Compound; Functional; Result
MoN(10−11) with a W(110) overlayer; r2SCAN+rVV10; "work of separation 5.09 J/m²; work of adhesion (at most twice the metal's surface energy) 5.09 J/m²; contact angle 72.5 degrees; spacing 1.99 Å"
film of ferroelectric orthorhombic ZrO2(100) on pyroxene-type BiGaO3(100); r2SCAN+rVV10; "work of separation 1.99 J/m²; shortest distance across 1.98 Å; interface dipole 1.58 eV"